Calculated properties

GGA-PBE run on CoZrP2 (P4/nmm) finished: DOS near EF (about ±0.4 eV) = 0.617 states/eV per atom
GGA-PBEsol run on B3 beryllium monosulfide (remark: doubtful: it includes the strain energy of another functional's geometry) finished: heat of formation = -1.11 eV per atom; vs experimental value: formation enthalpy = -234 kJ/mol (298 K)
GGA-PBE run on YLuO3 (P3m1), (11-20) surface, 7.3 Å film finished: ionization potential = 4.43 eV
RPBE run on orthorhombic ZrNiGe2 (100) surface (Pmn21, #31), film thickness 7.9 Å finished: surface energy γ = 1.12 J/m²
PBE+D3(BJ)+SOC run on orthorhombic GaSBr (Pmmn, #59), sheet, 1-layer finished: conduction band minimum below the vacuum level = 4.90 eV
r²SCAN run on diamond-cubic Ge (Fd-3m), (111) surface, 9.8 Å film, hydrogen-capped (remark: doubtful: it includes the strain energy of another functional's geometry) finished: surface energy referenced to the bulk and molecular H2 = 0.306 J/m²
r²SCAN run on tetragonal ordered AlSb0.5As0.5 (P-4m2, #115) finished: mean atomic volume = 26.1 Å³/atom
PET-OMAD-S+D3(BJ) (machine-learned potential) run on monoclinic Bi4Sb2Se3Te6 (Cm, #8) finished: lowest zone-center optical phonon frequency (negative if imaginary) = 35.10 cm⁻¹
GGA-PBEsol run on orthorhombic PtNiGe2 (010) surface (Pmc21, #26), film thickness 6.1 Å finished: surface energy γ = 2.02 J/m²
GGA-PBEsol run on orthorhombic TiVSi2 (010) surface (Cmmm, #65), film thickness 4.2 Å finished: surface energy γ = 1.42 J/m²
GGA-PBE run on CsTiBr3 (P63/mmc) finished: DOS near EF (about ±0.4 eV) = 0.525 states/eV per atom, degree of spin polarisation around EF = 76.48 %, largest local magnetic moment (spin contribution) = 1.408 μ_B
r²SCAN run on NiCuAl, (110) film, thickness ≈ 12 Å, In substituted for the outermost Al finished: DOS near EF (about ±0.2 eV) = 0.447 states/eV per atom